We ran transition-state theory with Eckart tunneling on ωB97M-V//ωB97X-D3(BJ) on the gas-phase ligand exchange MoO2(acac)2 + Al(CH3)3 → MoO2(acac)(CH3) + Al(acac)(CH3)2 (acac: acetylacetonate) (remark: not checked against measurements; overstated, as the saddle lies below the reactants) and found that its log10 of the fraction of collisions leading to reaction at 100 °C (high-pressure limit) is -5.2, its log10 of the fraction of collisions leading to reaction at 200 °C (high-pressure limit) is -5.6, its log10 of the fraction of collisions leading to reaction at 300 °C (high-pressure limit) is -5.7 and its log10 of the fraction of collisions leading to reaction at 400 °C (high-pressure limit) is -5.8.
When wz-Al₀.₆₇Sc₀.₃₃N:Ca,Hf with 4.17% Ca and 4.17% Hf as percentages of all cation sites (zero external stress, single Al₂₈Sc₁₆Hf₂Ca₂N₄₈ SQS cell, concerted ferroelectric switching via layered hexagonal geometry) is calculated with HSE06 on r²SCAN+rVV10 geometries, the computed VBM–CBM gap (at the transition state) is 2.68 eV.
We ran HSE06+D3(BJ)//r²SCAN+rVV10 on the Ti_n cluster (n = 4) on silylated α-cristobalite SiO₂(101) (OSiMe3 coverage 2.4 nm⁻², OH coverage 2.4 nm⁻²) (lowest-energy geometry found, no chemical reaction with the support) (remark: the same calculation in r2SCAN+rVV10 missed its lab check; may include a change of the surface itself; an atom lies within the surface; a lower flat form between the capping groups may have been missed; a much lower form may have been missed; rests on an intact structure that is metastable against reacting with the surface; the flat form may be barely stable, or a saddle) and found that its average adatom–adatom binding energy per atom of the cluster, isolated-adatom reference (positive = attractive) is 1.57 eV, its average binding energy per atom of the supported cluster, free-atom reference (positive = bound) is 2.16 eV and its binding energy relative to separate adsorbed clusters of 2 and 2 atoms (positive if bound) is 1.45 eV.
When the reaction F* + SiF3* → SiF4 (ligand's removal by a reducing agent's fragment; following SiF4 → SiF3* + F*; the grafted Si is bonded to one Co of the surface) on bare Co(0001) (0.84 nm² cell) is calculated with rev-vdW-DF2//r²SCAN+rVV10 (remark: not checked against measurements; includes a rearrangement after desorption), the product desorption energy is -0.59 eV.
We ran rev-vdW-DF2 on O₃ adsorbed on the clean TaC(100) surface (coverage 0.78 × 10¹⁴ cm⁻², molecular state) (remark: the same calculation in r2SCAN+rVV10 missed its lab check; at best metastable, as a reacted form is lower in r2SCAN+rVV10) and found that its adsorption energy E_ads (negative = exothermic) is -4.33 eV.
We ran ωB97X-D3(BJ) on the transition state of the gas-phase protolysis IrHF5 + H2 → IrH2F4 + HF (doublet path, step 1 of 2) and found that its distance between the H and F atoms that become bonded in the reaction is 1.27 Å and its Mayer bond order (MBO) of the H–F bond created during the reaction is 0.33.
When a pair made of a Ga-on-Ge substitution and a Si-on-Ge substitution in rutile germanium dioxide in P4₂/mnm (charge 0, spin 1/2, about Cs symmetry, nucleus: Ga with 6 O at 1.89 to 2.08 Å, part of the defect, 2.08 Å from the atom with the most spin) is calculated with r²SCAN on HSE06 geometries, the e²qQ/h for ⁶⁹Ga is 12.7 MHz and the ∫(ρ↑ − ρ↓) dV over the atom's Voronoi cell is -0.005 electrons.
We ran binary-encounter-Bethe (BEB) theory on G0W0 levels//ωB97X-D3(BJ) on gaseous Ga(iPr)3 (name: triisopropylgallium) (remark: not checked against measurements) and found that its electron-impact ionisation rate coefficient for Maxwellian electrons at kT = 2 eV is 8.5e-16 m³/s, its electron-impact ionisation rate coefficient for Maxwellian electrons at kT = 3 eV is 6.5e-15 m³/s, its electron-impact ionisation rate coefficient for Maxwellian electrons at kT = 5 eV is 4.2e-14 m³/s and its electron-impact ionisation rate coefficient for Maxwellian electrons at kT = 10 eV is 2.2e-13 m³/s.